Computed values

AlN (aluminum nitride), Al-site Cd (Cd(Al)), direction-averaged, q = -1, n_def = 1e20 cm⁻³, carrier-phonon scattering not included | PBEsol (partly with r2SCAN force constants) + T-matrix and Boltzmann transport (remark: the same calculation in r2SCAN missed its lab check on dopants that give free carriers; the defect's scattering is probably a little low; from a small supercell, whose images affect the defect strongly) | kL (T = 200 K) 160 W m-1 K-1 | kL (T = 400 K) 97.6 W m-1 K-1 | kL (T = 600 K) 70.7 W m-1 K-1
Hf3Ni4Ge4 (Immm), r2SCAN structure, axes a < b < c | r2SCAN with spin–orbit coupling + Boltzmann transport with a constant mean free path (remark: the same calculation in r2SCAN missed its lab check; so anisotropic that a polycrystal's value can lie far from the mean) | apparent carrier concentration from the magnitude of the mean Hall coefficient at 295 K 0.734 ×10²² cm⁻³ | Hall mobility at 295 K normalized to a 1 nm mean free path 2.25 cm²/(V s)
amorphous InGaO_x (In/Ga = 2/1), Ga atom (bonded to 6 O at 1.90 to 2.14 Å), no defects, quench #2 | LAK on r2SCAN geometries (remark: such values missed their lab check; a learned potential made the glass) | ⁷¹Ga quadrupolar coupling constant C_Q 23.4 MHz
PdSi (palladium monosilicide) (Pnma), vacancy-mediated Pd self-diffusion jump, jump distance 2.91 Å, fractional displacement (-0.01, -0.5, -0.38) | RPBE (remark: not checked against measurements) | activation barrier for the jump 1.41 eV
H-covered Si(001)-2×1, reaction GaCH3(g) + H* → GaH(CH3)* (insertion in a surface bond) at a surface Ge atom next to Si, 2.36 nm² cell | rev-vdW-DF2//r2SCAN+rVV10 (remark: not checked against measurements) | ΔE‡ relative to the adsorbed reactants 0.76 eV | energy of the activated complex with the isolated reactants taken as zero 0.16 eV | reverse barrier 1.38 eV
cleavage of the Ge–Si bond by aqueous HF₂⁻ in the GeH(SiH₃)(OH)-SiH₃ cluster model of SiGe, direct reaction in 1 M etchant without forming an adduct, 3 extra explicit solvent waters | ωB97M-V/SMD//B3LYP-D4 (remark: this method missed its lab check; ωB97M-V's barriers for Ge and SiGe are far above those from measured etch rates) | Gibbs free energy barrier at 25 °C (largest rise from the reactants or any preceding minimum) 139.2 kJ/mol | log10 of the pseudo-first-order Eyring rate constant per bond in s⁻¹ at 25 °C and 1 mol/L etchant -11.6 | per-bond log_10(k_TST/L mol⁻¹ s⁻¹) at 25 °C in the dilute limit -11.6
S substituting for Ti at the coincidence interface of C54 TiSi2(001) with Si-terminated 3C-SiC(111), one solute atom per 0.59 nm², matched at 3:7 surface cells, rotated by 10.7°, SiC strained by 1.6% and 1%, with a the shortest axis and c the longest | DFT-r2SCAN (remark: this method missed its lab check; an idealized interface, with no sites tried inside the SiC) | change in ideal work of separation per segregant atom, Rice-Wang thermodynamic model, segregant on the TiSi₂ fracture surface (negative if embrittling) -1.82 eV | solute effect on work of separation, ΔW_sep per unit area, solute on the TiSi₂ cleavage surface -0.49 J m-2
reaction 2 Rh(acac)3(g) + 9 Al(N(CH3)2)3(g) + 15/2 H2(g) → Rh2Al9(s) + 6 CH3CHCH2(g) + 27 CH3NCH2(g) + 6 C2H4(g) + 12 H2O(g), acac: acetylacetonate | ωB97M(2) with measured sublimation enthalpies and rev-vdW-DF2's formation energy of the solid (remark: the same calculation in ωB97M-V missed its lab check) | heat of reaction at 298 K (ΔH) 29.80 eV
TaN (P-6m2), free-standing 0.43 nm thick (0001) film, 3 atomic layers, both faces Ta-terminated, 300 K, current along [11-20] | PBEsol on rescaled r2SCAN geometries (remark: not checked against measurements; functionals differ widely on its moments) | width-normalized ballistic conductance 8.24 G₀/nm | specific ballistic conductance Gb/A 1.48 ×10¹⁵ S/m² | ballistic conductance per area normalized to the bulk value 31.9 | σ/σ_bulk in the constant relaxation time approximation with τ = τ_bulk 25.7
Al₃Cu₂ (P3̄m1) | rev-vdW-DF2 | shortest Al-Al interatomic distance 2.818 Å | shortest Al-Cu interatomic distance 2.456 Å | shortest Cu-Cu interatomic distance 2.888 Å
theta-alumina, aluminum–oxygen divacancy (Vac(Al)–Vac(O)), charge +1, spin 1, on the Al site with 4 O at a mean 1.77 Å and the O site with 3 Al at a mean 1.83 Å, about C1 symmetry, nucleus: Al with 4 O at 1.75 to 1.79 Å, 3.41 Å from the atom with the most spin | DFT-HSE06 (remark: the isotropic part lacks core polarization) | smallest-magnitude principal value of the ²⁷Al hyperfine tensor -7.35 MHz | intermediate-magnitude principal value of the ²⁷Al hyperfine tensor -7.94 MHz | principal ²⁷Al hyperfine coupling of largest magnitude -8.65 MHz
amorphous In-Ga-Zn oxide (In:Ga:Zn = 4:2:3), Zn atom (bonded to 5 O at 2.01 to 2.33 Å), defect-free, quenched sample 3 | r2SCAN with semicore states (remark: such values missed their lab check; a learned potential made the glass) | ⁶⁷Zn C_Q 37.2 MHz
an isolated pair of neutral Se and Xe atoms, lowest electronic state found, spin-unrestricted | scalar-relativistic LDA (remark: unlike r2SCAN's) | 2M_S at R = 0.45 Å 2
H interstitial in 2:1:2 (In:Ga:Zn) amorphous In-Ga-Zn oxide, charge -1, H bonded to an O whose neighbours are Ga at 1.96 Å, In at 2.25 Å, In at 2.43 Å, next O at 1.72 Å from the H | DFT-r2SCAN (remark: a learned potential made the glass; this method's wavenumbers just missed their lab check) | harmonic wavenumber of the O–H stretching mode 3181 cm⁻¹ | r(O–H) 0.991 Å | Bader charge on H 0.60 e
Si (silicon) (Fd3̄m), Tl replacing Si at the coherent twin interface with (111) twin plane, in the q = -1 charge state | PBEsol on rescaled r2SCAN geometries (VASP) (remark: not checked against measurements) | E_seg at the site nearest the fault plane, negative for binding -0.083 eV
the reaction SiClI* → SiCl* + I* on Si-terminated CoSi2(111) | r2SCAN+rVV10//rev-vdW-DF2 (remark: the same calculation in rev-vdW-DF2 missed its lab check; the saddle has no imaginary mode on a rigid slab) | activation energy (Ea) relative to the adsorbed reactant state 0.23 eV